## Cu2BaRb9Sb4 (space group P1, #1), dopants far apart
DFT (LDA) results
remark: doubtful
cell spin magnetic moment: 0.000 μ_B

## Mo3WS6Se2 (space group Imm2, #44), neutral hydrogen in an interstitial position (H_i), 24-atom simulation cell
GAM results
remark: doubtful
cell spin magnetic moment: 0.013 μ_B
largest atomic spin magnetic moment: 0.006 μ_B

## In4GaAl3N8 (space group Cm), neutral N vacancy (site 6 of 8), 32-atom cell
SCAN+rVV10 results
remark: doubtful
cell spin magnetic moment: 0.242 μ_B
largest atomic spin magnetic moment: 0.030 μ_B

## Fe3Si (space group Fm-3m), Li substituting for Si, 1 in 8
DFT (PBEsol) results
remark: doubtful
cell spin magnetic moment: 39.01 μ_B

## cubic InP (space group F-43m, #216), cobalt substitutional on indium (CoIn), on 1 of 16 sublattice sites
DFT (r2SCAN) results
remark: doubtful: the moment doesn't fit the electron count, so bands are partly filled on this k-mesh
cell spin magnetic moment: 2.82 μ_B
largest atomic spin magnetic moment: 2.087 μ_B

## parahibbingite (H3Fe2O3Cl), cobalt substitutional on iron (CoFe) (4-fold site), on 1 of 8 sublattice sites
DFT (r2SCAN) results
cell spin magnetic moment: 31 μ_B
largest atomic spin magnetic moment: 3.645 μ_B

## ZnN2H4Te (space group P21, #4), neutral missing hydrogen atom (VH) (site 1 of 4), 32-atom simulation cell
DFT (PBEsol) results
cell spin magnetic moment: 1 μ_B

## Na2LiIrCl6 (space group R3), neutral Ir vacancy, 40-atom cell
DFT (PBEsol) results
cell spin magnetic moment: 3 μ_B
largest atomic spin magnetic moment: 0.430 μ_B

## Pd6PtCr (space group P4/mmm, #123), neutral missing palladium atom (VPd) (site 2 of 2), 32-atom simulation cell
DFT (r2SCAN) results
remark: doubtful
cell spin magnetic moment: 8.636 μ_B

## Ge3Si (space group P3m1), As substituting for Si (site 1 of 4), 1 in 12
rVV10 results
remark: doubtful
cell spin magnetic moment: 0.259 μ_B
largest atomic spin magnetic moment: 0.017 μ_B

## ordered Sn0.1Si0.9 (space group I-4, #82), neutral missing tin atom (VSn), 40-atom simulation cell
r2SCAN+rVV10 results
cell spin magnetic moment: 2 μ_B
largest atomic spin magnetic moment: 0.148 μ_B

## 6H-ZnS (space group P63mc), neutral Zn vacancy (site 1 of 3), 36-atom cell
DFT (PBEsol) results
remark: doubtful
cell spin magnetic moment: 0.230 μ_B
largest atomic spin magnetic moment: 0.032 μ_B